First-principles data

ZnSiO3 ilmenite | hybrid DFT (HSE06) | calculated largest Eg near the Fermi energy 5.931 eV | calculated HOMO-LUMO gap 5.931 eV
Na3LiWO5 in P-1, no. 2, neutral missing O atom (site 4 of 5), supercell size: 40 atoms | DFT-PBEsol | calculated largest Eg near the Fermi energy 2.359 eV | calculated HOMO-LUMO gap 1.141 eV
perovskite LaNiO3 in R-3c, no. 167, Al-on-Ni substitution, 1 out of 8 | DFT-PBEsol | mean density of states in a window of roughly ±0.4 eV centred on EF 0.317 states/eV per atom | electron spin polarization in an energy window around EF -7.89 % | cell spin magnetic moment 1.558 μB | maximum spin magnetic moment on a single atom 0.188 μB
TaTi2SiC4(11-20) slab in P3m1, no. 156, 4.9 Å slab | hybrid DFT (HSE06) | calculated Eg 0.00 eV
Ti2VN3 in P21/m | DFT-PBEsol | lattice parameter a 5.095 Å | b 2.943 Å | unit-cell parameter c 7.207 Å | D_calc 5.798 g/cm3 | ⟨dNN⟩ 2.050 Å | β angle of the conventional unit cell 90.14 degrees
Mg2Ga in P6_3/mmc, no. 194 | PBEsol+D3(BJ) (remark: doubtful: it includes the strain energy of another functional's geometry) | enthalpy of formation -0.07 eV/atom [experimental value: Mg2Ga (P-62c): formation enthalpy -27.2 kJ/mol (derived from measured fusion and liquid mixing enthalpies, fusion and mixing calorimetry)]
La2Pd3InSn4 in P-4m2, no. 115, neutral In-on-Sn antisite (site 1 of 3), supercell size: 30 atoms | HSE12s | mean density of states in a window of roughly ±0.4 eV centred on EF 0.324 states/eV per atom
TiNiSi4 in C2/m, no. 12, neutral Ni-on-Ti antisite, supercell size: 36 atoms | hybrid DFT (HSE06) | mean density of states in a window of roughly ±0.4 eV centred on EF 0.260 states/eV per atom
CdSb2(0001) slab in P-3m1, no. 164, 16.4 Å slab | PET-MAD-S 1.6 (machine-learned potential) | surface formation energy 0.92 J/m^2
AgSnSb(110) slab in F-43m, no. 216, 11.9 Å slab | SevenNet-0 (machine-learned potential) | surface formation energy 0.25 J/m^2
Hf5TaFe4 in P4/mmm, no. 123 | DFT-PBEsol | bulk modulus B 178 GPa
ordered LuSe0.75S0.25 in Pm-3m, no. 221, neutral missing Lu atom (next to 6 Se), supercell size: 32 atoms | DFT-PBEsol | mean density of states in a window of roughly ±0.4 eV centred on EF 0.416 states/eV per atom